Computed values

Calculations on ordered Cs₀.₂₅Rb₀.₇₅Br₂ (space group Cm) with r2SCAN+SOC (remark: doubtful) yield a conduction-band effective mass of 0.99 m_0.
Calculations on K3BiF6 (space group R3) with PBEsol yield a conduction-band effective mass of 1.41 m_0.
With rev-vdW-DF2, we obtain for Ca2SrHf2O7 (space group I4/mmm) a conduction-band effective mass of 0.51 m_0.
Calculations on NaPbSeCl (space group R3m) with r2SCAN yield a conduction-band effective mass of 0.35 m_0.
Calculations on ScAs₃Te₆ (space group R3m) with SCAN yield a conduction-band effective mass of 0.13 m_0.
With LDA (VWN), we obtain for Al₂GaP₂As (space group I4̄m2) (remark: doubtful) a conduction-band effective mass of 0.34 m_0.
With TASK, we obtain for Ga₂Si₂O₇ (space group C2/m) a conduction-band effective mass of 0.45 m_0.
Calculations on Al₅GaN₅Sb (space group R3) with r2SCAN yield a conduction-band effective mass of 0.22 m_0.
Calculations on RhNaSSe (space group R3m) with LMBJ yield a conduction-band effective mass of 0.50 m_0.
With r2SCAN, we obtain for scheelite-type YAsO4 (space group I41/a) a conduction-band effective mass of 0.49 m_0.
With AK13, we obtain for ZrSb₂O₆F₂ (space group P3̄m1) a conduction-band effective mass of 0.70 m_0.
Calculations on Mg2Zn4SeTe5 (space group P3m1) with PBEsol yield a conduction-band effective mass of 0.13 m_0.
With HSE06, we obtain for MgMnIn₂F₆ (space group Fm3̄m) a conduction-band effective mass of 0.43 m_0.
With OFR2, we obtain for Li2SnGeS4 (space group I-42m) (remark: doubtful) a conduction-band effective mass of 0.30 m_0.
With rMGGAC, we obtain for Au₃Na₂KSbP (space group R3m) (remark: doubtful) a conduction-band effective mass of 0.19 m_0.
With r2SCAN, we obtain for ZnCoBa₂O₂Se₂ (space group P3m1) (remark: not the ground state) a conduction-band effective mass of 2.30 m_0.
With LDA, we obtain for Cs2KIn2I5 (space group C2/m) a conduction-band effective mass of 0.67 m_0.
Calculations on Al₂Ga₂InP₅ (space group I4̄m2) with TASK yield a conduction-band effective mass of 0.33 m_0.
Calculations on AgLiS (space group F4̄3m) with PBEsol yield a conduction-band effective mass of 0.10 m_0.
With r2SCAN, we obtain for TaRb₂FrO₄ (space group I4̄2m) a conduction-band effective mass of 0.46 m_0.
Calculations on Ag₂CuC₃N₃Se₂S (space group Cm) with r2SCAN yield a conduction-band effective mass of 0.53 m_0.
With rVV10, we obtain for Hf₃S₅Se (space group Cm) (remark: doubtful) a conduction-band effective mass of 0.60 m_0.
With WC, we obtain for LiKS (space group P6̄m2) a conduction-band effective mass of 0.34 m_0.
Calculations on Ag₂PbSe₂ (space group P3̄m1) with r2SCAN yield a conduction-band effective mass of 0.15 m_0.